Calculated properties

Formula, Space group, Functional, Result
Y-Rh-Au-Al compound Y2RhAu3Al4, #115, r2SCAN, nearest neighbours (Au–Al) 2.48 Å; nearest neighbours (Rh–Al) 2.50 Å; nearest neighbours (Y–Au) 3.21 Å
thallium bismuth uranium sulfide Tl3Bi3US8, #166, r2SCAN+rVV10, nearest neighbours (U–S) 2.73 Å; nearest neighbours (Bi–S) 2.83 Å; nearest neighbours (Tl–S) 3.17 Å
titanium molybdenum zinc carbide Ti4Mo2Zn3C3, #15, r2SCAN, nearest neighbours (Mo–C) 2.03 Å; nearest neighbours (Ti–C) 2.09 Å; nearest neighbours (Zn–Zn) 2.71 Å
lithium holmium scandium selenide Li4HoSc3Se8, #166, r2SCAN, nearest neighbours (Sc–Se) 2.72 Å; nearest neighbours (Li–Se) 2.74 Å; nearest neighbours (Ho–Se) 2.80 Å
RaLa2CoS5, I4/mcm, r2SCAN, nearest neighbours (Co–S) 2.27 Å; nearest neighbours (La–S) 2.85 Å; nearest neighbours (Ra–S) 3.43 Å
LiLaPaN3, Cmcm, r2SCAN, nearest neighbours (Li–N) 1.93 Å; nearest neighbours (Pa–N) 2.29 Å; nearest neighbours (La–N) 2.52 Å
barium palladium platinum oxide BaPdPtO6, #149, r2SCAN, nearest neighbours (Pt–O) 1.96 Å; nearest neighbours (Pd–O) 1.98 Å; nearest neighbours (Ba–O) 2.67 Å
Y-Pt-Ag compound Y4Pt3Ag, #166, r2SCAN, nearest neighbours (Y–Pt) 2.97 Å; nearest neighbours (Y–Ag) 3.07 Å
molybdenum rhodium nitride Mo3RhN, #221, r2SCAN, nearest neighbours (Mo–N) 2.03 Å; nearest neighbours (Mo–Rh) 2.87 Å
terbium iridium boride TbIr4B4, #86, r2SCAN, nearest neighbours (B–B) 1.84 Å; nearest neighbours (Ir–B) 2.08 Å; nearest neighbours (Tb–B) 2.87 Å
Sr-Zn-Al compound Sr2Zn12Al5, #166, r2SCAN, nearest neighbours (Al–Al) 2.62 Å; nearest neighbours (Zn–Al) 2.62 Å; nearest neighbours (Zn–Zn) 2.62 Å; nearest neighbours (Sr–Al) 3.21 Å
magnesium nickel phosphide Mg5Ni9P7, #174, r2SCAN, nearest neighbours (Ni–P) 2.17 Å; nearest neighbours (Mg–P) 2.57 Å
hexagonal UPt3, -, r2SCAN, nearest neighbours (Pt–Pt) 2.82 Å; nearest neighbours (U–Pt) 2.89 Å
rubidium bismuth plutonium selenide Rb3BiPu2Se6, #12, r2SCAN+rVV10, nearest neighbours (Pu–Se) 2.94 Å; nearest neighbours (Bi–Se) 2.97 Å; nearest neighbours (Rb–Se) 3.41 Å
Pb3Bi2Po2S4, R-3m, r2SCAN+rVV10, nearest neighbours (Pb–S) 2.98 Å; nearest neighbours (Bi–S) 3.01 Å; nearest neighbours (Bi–Po) 3.10 Å
La-Ni-Sn compound LaNi5Sn, #194, r2SCAN, nearest neighbours (Ni–Ni) 2.46 Å; nearest neighbours (Ni–Sn) 2.61 Å; nearest neighbours (La–Ni) 2.84 Å